Calculated properties

r²SCAN predicts that LiCaFeAs₂ [Cmc2₁] has an E(lowest non-FM order) − E(FM) of -433 meV per magnetic atom.

r²SCAN gives TiMnFeCo [F4̄3m] an E(lowest non-FM order) − E(FM) of 43 meV per magnetic atom.

r²SCAN gives Co₄BeGaSi₂ [P4/mmm] an E(lowest non-FM order) − E(FM) of -4 meV per magnetic atom.

r²SCAN+rVV10 predicts that Mn₃As₂ [P4₂/nmc] has an E(lowest non-FM order) − E(FM) of -385 meV per magnetic atom.

r²SCAN gives CoRh₂Zn [Fm3̄m] an E(lowest non-FM order) − E(FM) of 81 meV per magnetic atom.